Simulation summary

We ran B2GP-PLYP-D3(BJ)//ωB97X-D3(BJ) on the gas-phase dissociative electron attachment e⁻ + ZnCl(OtBu) → ZnCl + OtBu⁻ (remark: not checked against measurements) and found that its thermochemical threshold energy at 0 K is 1.87 eV. We ran r2SCAN+rVV10 on the reaction Y-O + H2O → Y-OH + H-O of one molecule with one Y-O bond in a-Y2O3 (at one 3.91 Å bond chosen for a low-lying TS, where the attacked Y has 5 O neighbors and the leaving O has 3 Y, at 81°, 89° and 136° to the bond) (remark: a learned potential made the glass; other bonds change too; the molecule falls apart with no barrier; the attacked bond doesn't fully break; counted from a lower form of the glass) and found that its zero-point correction to the reaction energy (from the free gas and the empty glass) is 0.05 eV. When B on Se's site in cristobalite-like GeSe2 in I-42d is calculated with r2SCAN+rVV10, the distance from the B atom to its nearest neighbour, Se (charge -1) is 1.91 Å, the displacement of the B atom from the lattice site (charge -1) is 1.31 Å, the distance from the B atom to its nearest neighbour, Se (charge -3) is 1.83 Å and the displacement of the B atom from the lattice site (charge -3) is 0.49 Å. We ran optB88-vdW//rev-vdW-DF2 on the reaction Ru(C2H5)Cp(CO)2* → Ru(C2H4)Cp(CO)2* + H* on Ru(0001) precovered with 10.1 H per nm² (slab area 1.59 × 10⁻¹⁴ cm² per cell) (remark: the same calculation in rev-vdW-DF2 missed its lab check on clean surfaces' barriers; the search may have missed a lower arrangement of the layer) and found that its activation barrier from the adsorbed reactant is 0.92 eV, its energy of the transition state relative to the gas-phase reactant is -1.46 eV and its energy of the transition state less that on the clean surface, both relative to the gas is 0.42 eV. We ran PBEsol on r2SCAN+rVV10 geometries on V_O point defect at the 180° DW on (010) in o-Hf0.5Zr0.5O2 (Pca2_1) (with the tetragonal pattern reversed and the polar layers in register, which is locally Pbca, cations ordered in planes that alternate along c, at +1% biaxial strain across the polar axis, charge +2, defect at (0.25, 0.75, 0.25) of the non-polar parent's cell, 3-fold O site, one defect per 53 Å² of wall, wall moving with oxygen crossing the cation plane) (remark: not checked against measurements) and found that its barrier for the same area of wall without the defect is 0.762 eV. We ran r2SCAN+rVV10//rev-vdW-DF2 on Cu(CH3N(CH3)CH2C(CH3)O)(dmap) adsorbed on Cu(111) (dmap: 1-dimethylamino-2-propoxide) (remark: the same calculation in rev-vdW-DF2 missed its lab check) and found that its formation energy (against Cu(s), CH4(g), H2O(g), NH3(g) and H2(g)) is 9.32 eV. We ran TASK on r2SCAN geometries on bulk Ge (Fd-3m) containing Sb_Ge defects at a site fraction of 1.85% (8.1×10²⁰ cm⁻³) (periodic neutral impurities, r2SCAN lattice of the undoped host, spin-orbit coupling neglected, conduction band minimum taken at the L point) (remark: not checked against measurements) and found that its Fermi level above the conduction band edge (undoped host with as many electrons in rigid bands) is 0.458 eV and its density of states at the Fermi level (undoped host with as many electrons in rigid bands) is 3.9e+21 per eV per cm³. When tetrakis(dimethylamido)hafnium adsorbed on a full inhibitor layer of butylphosphonic acid (bound by BuPO3H2 + H* → PC4H10O3* + H2; 5.1 per nm²), less one molecule per cell, on Si(100)-(2×1), with one H on each dimer atom (1.18 nm² cell) is calculated with rev-vdW-DF2//r2SCAN+rVV10 (remark: not checked against measurements), the molecular adsorption energy (negative if bound) is -0.61 eV. When an O atom (in Cl3MoO; bonded to Mo, and to Si of the surface) of reacted MoOCl4 (split into Cl3MoO (on Ni and Si) and Cl (on Si)) on bare NiSi(010), in the setting Pnma, whose b is the shortest axis (coverage 0.89 per nm²) is calculated with PBEsol ΔSCF on r2SCAN+rVV10 geometries (remark: its lab check passed, but had no case like this; the thin slab distorts; the surface is metastable, as it has a lower form; other products may be lower), the core-level O 1s binding energy (from the Fermi level, calibrated to one measured line) is 530.56 eV. When a (0001) slab in vacuum with 3 cation layers cleaved from bulk wurtzite GaN (space group P6_3mc) (bare, faces named by its polarization as cut) is calculated with r2SCAN+rVV10 (remark: not checked against measurements; the film left that phase as it relaxed, and what it became depends on the search), the mean bond length of N bound to 3 cations (at the polarization's positive face) is 1.84 Å and the mean Bader charge of N bound to 3 cations (at the polarization's positive face) is -1.63 e. When the O vacancy in Mo(110)/m-HfO2(010)/Mo(110) with Δn_O = +5.6 nm⁻² (interface 2, m-HfO2 side, 4.3 Å from the electrode's surface plane, site bonded to 4 Hf, 9.4×10¹³ /cm²) is calculated with LAK (remark: one site in one model; only metastable here; only its sign was checked against measurements), the shift of the electron barrier (positive if the effective work function rises) is 0.00 eV. When the gas-phase reaction BH2(SMe) → BH2 + SMe is calculated with PBE0-D3(BJ) (remark: not checked against measurements), the bond dissociation enthalpy at 298 K is 462.3 kJ/mol and the reaction entropy at 298 K and 1 bar is 153 J/(mol K).